Simulation summary

r2SCAN+U+rVV10 predicts that TaVO5 [C2/c, monoclinic] has an incompressibility of 60 GPa.

r²SCAN gives the (10-11) surface of millerite (NiS) [R3m] a specific surface energy of 0.71 J/m².

r²SCAN predicts that CsTa2WTe2S4 [Amm2, orthorhombic] has a ΔEf of -1.02 eV/atom.

r²SCAN predicts that the neutral Zr vacancy in Zr4Pd3CuSn4 [P-43m, cubic] (Zr-rich) has an energy of formation of 1.74 eV.

an optimally tuned hybrid (PBE-based) predicts that Li6TeS2 [Immm, orthorhombic] has a tuned amount of Fock exchange in the short range of 45.2 % and a spread of the Wannier function used for tuning of 2.70 Å².

r2SCAN+rVV10 predicts that RuCd7As16 [I222, orthorhombic] has a maximum on-site magnetic moment of 1.20 Bohr magnetons, a saturation magnetisation μ_0M_s of 0.00 T and a FM stabilisation energy against the most favourable competing order of -4 meV per magnetic atom.

r²SCAN predicts that LiTaO2 [R-3m, rhombohedral] has a cell volume per atom of 9.6 Å3/atom.

r2SCANh predicts that LiCuAl2S4 [I-4, tetragonal] has a cell volume per atom of 18.9 Å3/atom.

r²SCAN gives Sc2SnO [Pnma, orthorhombic] a maximum on-site magnetic moment of 0.19 Bohr magnetons, a saturation magnetisation μ_0M_s of 0.05 T and an absolute value of the spin polarization at EF of 58 %.

r²SCAN gives Cs3TlNi2Te3S [P21, monoclinic] a magnetic moment of 0.00 μB/atom.

r²SCAN predicts that Sc6GeS5 [C2/m, monoclinic] has a calculated density of 3.81 g/cc, a formation energy ΔEcp relative to the most competing phases of 7 meV per atom, an atomization energy per atom of 5.51 eV/atom and a total DOS at the Fermi energy of 0.43 per eV per atom.

r²SCAN gives Cu9Mg2GaSn4Te16 [P-4, tetragonal] an incompressibility of 49 GPa.

r²SCAN gives PaGe [P63/mmc, hexagonal] a shear modulus of 40 GPa and a Young's modulus E of 105 GPa.

revTPSS gives Ti4GaGe [P-6m2, hexagonal] a ΔEf of -0.58 eV/atom.

PBEsol predicts that CaPt2Al [P63/mmc] has an incompressibility of 78 GPa.

r2SCANh gives Mg12TcAs5N18 [Cm] a calculated bandgap energy of 1.76 eV.